Computed values

| Compound | Symmetry | Theory | Result |
|---|---|---|---|
| Ca-Hf-Nb-Ir compound CaHfNbIr2 | No. 119 | r2SCAN | mean atoms-in-molecules (AIM) basin volume for Ca 14.1 Å3; mean atoms-in-molecules (AIM) basin volume for Hf 15.0 Å3; mean atoms-in-molecules (AIM) basin volume for Nb 16.6 Å3; mean atoms-in-molecules (AIM) basin volume for Ir 30.2 Å3 |
| potassium gold tin sulfide (K2Au2SnS4) | No. 2 | r²SCAN+rVV10 | mean atoms-in-molecules (AIM) basin volume for K 21.1 Å3; mean atoms-in-molecules (AIM) basin volume for Au 29.2 Å3; mean atoms-in-molecules (AIM) basin volume for Sn 17.4 Å3; mean atoms-in-molecules (AIM) basin volume for S 29.9 Å3 |